Simulation summary

[r2SCAN ΔSCF on r2SCAN+rVV10 geometries] am-Ta₂O₅ with a surface OH concentration of 4.7 per nm², surface Ta atom (bonded to 5 O, and to O of the adsorbate; 1.9 Å below the adsorbate-free surface's top heavy atom) beside reacted acetic acid (split into C2H3O2 (on Ta) and H (on O)), coverage = 0.79/nm2 (remark: its lab check passed, but had no case like this; one small patch, and a learned potential made the glass; the surface is metastable, as it has a lower form; other products may be lower; less sure for a transition metal in a compound): Ta 4f7/2 binding energy shift relative to the substrate peak = 0.10 eV, Ta 4f7/2 XPS shift due to initial-state effects, measured from the substrate's own peak = -0.05 eV, Ta 4f7/2 core-level shift from the substrate line (final-state part only) = 0.15 eV
[PBEsol ΔSCF on r2SCAN+rVV10 geometries] bare θ-TaN(0001), ending in Ta, surface Ta atom (bonded to 3 N, and to 2 O of the adsorbate; level with the adsorbate-free surface's top heavy atom) beside reacted hexafluoroacetylacetone (enol) (split into C5HF6O2 (on Ta) and H (on Ta)), coverage = 1.12/nm2 (remark: its lab check passed, but had no case like this; the surface is metastable, as it has a lower form; other products may be lower): Ta 4f7/2 binding energy shift relative to the substrate peak = -0.04 eV
[r2SCAN ΔSCF on r2SCAN+rVV10 geometries] am-HfO₂ with a surface OH concentration of 6.7 per nm², Ta atom (in Cl4Ta; bonded to 4 Cl, and to 2 O of the surface) of the adsorbed product of the step O-H* + TaCl5 → O-TaCl4* + HCl, coverage = 0.84/nm2 (remark: not checked against measurements; one small patch, and a learned potential made the glass; the product may have lower forms; less sure for a transition metal in a compound): Ta 4f7/2 CLS relative to Ta coordinated to 5 Cl in an isolated TaCl₅ molecule = -2.65 eV, initial-state Ta 4f7/2 chemical shift referenced to Ta bonded to 5 Cl atoms in the free TaCl₅ molecule = -1.68 eV, electronic relaxation part of the tantalum 4f7/2 XPS shift, referenced to Ta attached to 5 Cl in TaCl₅ vapour = -0.97 eV
[PBEsol ΔSCF on r2SCAN+rVV10 geometries] hydroxylated h-La₂O₃(0001) with 10.0 OH nm⁻², Ta atom (in C8H24N4Ta; bonded to 4 N, and to 2 O of the surface) of the adsorbed product of the step O-H* + Ta(NMe2)5 → O-Ta(NMe2)4* + HNMe2, coverage = 0.83/nm2 (remark: not checked against measurements; one of several forms of this termination; the surface is metastable, as it has a lower form; the product may have lower forms; a little less sure, as it converged slowly; less sure for a transition metal in a compound): Ta 4f7/2 BE shift referenced to Ta bonded to 5 N in the free pentakis(dimethylamino)tantalum molecule = -1.05 eV